When trigonal ordered Rb0.5Na1.5PtC2 (P-3m1) is calculated with HSE06 hybrid DFT, the calculated band gap is 0.81 eV.

When orthorhombic CaGeF6 (Imma) is calculated with r2SCAN meta-GGA, the average volume per atom is 20.8 Å³/atom.

When hexagonal YZnPb (P63mc) is calculated with r2SCAN meta-GGA, the average volume per atom is 23.5 Å³/atom.

We ran HSE06 hybrid DFT on trigonal K12Fe24O41 (P-3m1) and found that its Eg (HSE06) is 2.48 eV.

We ran r2SCAN+rVV10 on triclinic ClF2 (P-1) and found that its formation enthalpy is -0.67 eV/atom.

When hexagonal SrBe3O4 (P-62c) is calculated with an optimally tuned hybrid (PBE-based, with a spin-orbit correction), the calculated difference between the minimum direct gap and the fundamental gap with the optimally tuned hybrid functional is 0.00 eV.

We ran r2SCAN+rVV10 on monoclinic VS2Br2 (C2/m) and found that its calculated min. direct gap is 1.26 eV.

We ran DFT (PBE) on cubic Nb3Ni8Al5 (Pm-3m) and found that its net magnetic moment μ is 0.00 Bohr magnetons per atom.

We ran r2SCAN+rVV10 on K3SnSb3 (Cm) and found that its net magnetic moment μ is 0.00 Bohr magnetons per atom.

We ran r2SCAN+rVV10 on Cs5SbBrCl (R3m) and found that its net magnetic moment μ is 0.00 Bohr magnetons per atom.

We ran r2SCAN meta-GGA on tetragonal GdOs2Si2 (I4/mmm) and found that its shear elastic modulus is 91 GPa and its Young's modulus (Y) is 231 GPa.

We ran r2SCAN+rVV10 on tetragonal TlCuTe (P4/nmm) and found that its formation enthalpy is -0.15 eV/atom.

When tetragonal LaBi2O4I (P4/mmm) is calculated with r2SCAN+rVV10, the bulk modulus K is 71 GPa.

When KMnF3 (I4/mcm) is calculated with r2SCAN meta-GGA, the net magnetic moment μ is 0.00 Bohr magnetons per atom.

When hexagonal V2CrP3 (P6322) is calculated with DFT (PBEsol), the density is 5.46 g/cm3 and the DOS at EF is 0.51 per eV per atom.

We ran r2SCAN meta-GGA on tetragonal TlAuF4 (P4/m) and found that its density is 6.68 g/cm3, its energy above the convex hull of competing phases is 85 meV per atom and its atomisation energy per atom is 3.02 eV/atom.

When orthorhombic MgGeAsP (I212121) is calculated with r2SCAN meta-GGA, the density is 3.61 g/cm3, the energy above the convex hull of competing phases is 13 meV per atom and the atomisation energy per atom is 3.34 eV/atom.

We ran G0W0@r2SCAN, before the exciton on Ba3Si2B6O16 (P-1) and found that its calculated fundamental gap from G0W0 without electron–hole interaction is 8.67 eV.

We ran r2SCAN meta-GGA on BaWO4 (I-42m) and found that its shear elastic modulus is 12.7 GPa and its Young's modulus (Y) is 35 GPa.

We ran r2SCAN meta-GGA on cubic Zr6Ir16Si7 (Fm-3m) and found that its formation enthalpy is -0.90 eV/atom.

We ran DFT (PBE) on Cr3AlB4 (Pmmm) and found that its net magnetic moment μ is 0.00 Bohr magnetons per atom.

When beta-MnS is calculated with r2SCAN meta-GGA, the density is 3.40 g/cm3, the energy above the convex hull of competing phases is -99 meV per atom and the atomisation energy per atom is 4.21 eV/atom. As measured, it has a density of 3.27 g/cm³ (β, red, cubic). As measured, MnS (Fm-3m) has a cohesive energy of 773.7 kJ/mol (enthalpy of atomisation at 298 K).

We ran HSE06 hybrid DFT on CsHgCl3 (P4/mmm) and found that its formation enthalpy is -1.30 eV/atom.

When Ba2PuNbO6 (C2/m) is calculated with r2SCAN meta-GGA, the O2 release energy is 10.26 eV per molecule and the first-stage gravimetric O2 release capacity is 5.7 %.

When MgMnSi2 (Pnma) is calculated with r2SCAN meta-GGA, the formation enthalpy is -0.07 eV/atom.

We ran r2SCAN meta-GGA on hexagonal V6Si2B (P-62m) and found that its average volume per atom is 12.3 Å³/atom.

When SrNiZnP2 (P4/nmm) (no spin) is calculated with r2SCAN meta-GGA, the density is 4.94 g/cm3, the atomisation energy per atom is 3.75 eV/atom and the DOS at EF is 0.37 per eV per atom.

When BaSm2Te4 (Pnma) is calculated with HSE06 hybrid DFT (remark: 4f levels left out), the calculated min. direct gap is 1.34 eV.

When cubic Fr2KYCl6 (Fm-3m) is calculated with HSE06 hybrid DFT, the formation enthalpy is -2.31 eV/atom.

We ran r2SCAN meta-GGA on cubic Ba2AlOsO6 (Fm-3m) and found that its density is 7.88 g/cm3 and its atomisation energy per atom is 5.81 eV/atom.

We ran r2SCAN meta-GGA on hexagonal LuFe4B (P6/mmm) and found that its largest atomic magnetic moment is 2.77 μ_B, its net magnetization is 1.28 T, its absolute spin polarisation at the Fermi level is 7 % and its FM stabilisation energy against the most favourable competing order is 26 meV per magnetic atom. In experiments on it, the saturation moment per atom is 0.87 μB (CeCo4B type, 4.2 K).

When monoclinic LuScNiSi2 (C2/m) is calculated with r2SCAN meta-GGA, the formation enthalpy is -0.87 eV/atom.